Computed values

At the r2SCAN level, VMo3 (Fm-3m) shows an electrons per atom (filled shells, V 3d) of 3.8, a band centre from the Fermi level (filled shells, V 3d) of -1.82 eV, an electrons per atom (filled shells, Mo 4d) of 5.2 and a band centre from the Fermi level (filled shells, Mo 4d) of -2.64 eV. According to r2SCAN+rVV10, InAg2BaTe4 (I-42m) has a states at the Fermi level of 0.43 per eV per atom. At the r2SCAN level, AuCrSc2C (P4/mmm) shows a formation energy of -0.6 eV/atom. At the r2SCAN level, GaZn5 (Amm2) shows a mean Bader basin volume (Zn) of 14.9 Å³ and a mean Bader basin volume (Ga) of 16.7 Å³.